Calculated properties

DFT (r2SCAN) gives S in an interstitial position (Sᵢ) in CaGdO₂ (R3̄m) a change of the cell's net moment with one S atom added of 0.06 μB.
DFT (r2SCAN) gives S in an interstitial position (Sᵢ) in Zr₄CN₃ (R3̄m) a change of the cell's net moment with one S atom added of 0.00 μB.
DFT (r2SCAN) predicts that S in an interstitial position (Sᵢ) in Rh₇B₃ (P6₃mc) has a change of the cell's net moment with one S atom added of 0.00 μB.
DFT (r2SCAN) predicts that S in an interstitial position (Sᵢ) in Zr₂Ta₂C₃ (C2/m) has a change of the cell's net moment with one S atom added of 0.00 μB.
DFT (r2SCAN) predicts that S in an interstitial position (Sᵢ) in Ti₄C₃N (Pm3̄m) has a change of the cell's net moment with one S atom added of 0.00 μB.
DFT (r2SCAN) predicts that S in an interstitial position (Sᵢ) in Sc₃Zr₅N₈ (R3̄m) has a change of the cell's net moment with one S atom added of 0.00 μB.
DFT (r2SCAN) gives interstitial S in Sc2ZrN3 (Immm) a change of the cell's net moment with one S atom added of 0.00 μB.
DFT (r2SCAN) predicts that interstitial S in YHf3N4 (P63/mmc) has a change of the cell's net moment with one S atom added of 0.00 μB.
DFT (r2SCAN) gives S in an interstitial position (Sᵢ) in ZrMoN (P4/nmm) a change of the cell's net moment with one S atom added of 0.00 μB.